{"compound": "CaB2C2", "space_group": "#140", "method": "DFT-HSE06", "computed band gap [eV]": 1.01}
{"compound": "MgCdZnSe3", "space_group": "#160", "system": "on the lattice of MgCdZnS3", "method": "HISS", "computed band gap [eV]": 2.98}
{"compound": "LiNbO3-type MgSiO3", "system": "at 1.5 GPa", "method": "DFT-HSE06", "computed band gap [eV]": 7.61, "measured": "MgSiO3 (enstatite, Pbca) at ambient pressure: band gap = 8.8 eV (300 K, normal-incidence specular reflectance)"}
{"compound": "PtAu2", "space_group": "Cmcm", "method": "HISS", "computed band gap [eV]": 0.00}
{"compound": "ordered Mg0.75Zn0.25O", "space_group": "#65", "method": "MS1", "computed band gap [eV]": 3.82}
{"compound": "Ba2Ag2SeTeF2", "space_group": "#99", "system": "+3% biaxial strain in the (100) plane, other dimensions held", "method": "DD-RSH-CAM", "computed band gap [eV]": 2.58}
{"compound": "VNO", "space_group": "#14", "method": "B3PW91", "computed band gap [eV]": 1.85}
{"compound": "CdZn3Te4", "space_group": "R3m", "method": "DFT-HSE06", "computed band gap [eV]": 1.93}